First-principles data

tetragonal rhenium molybdenum oxide ReMoO6 (space group P4/mmm) by LDA -> energy relative to the P4212 order -5.167 meV/atom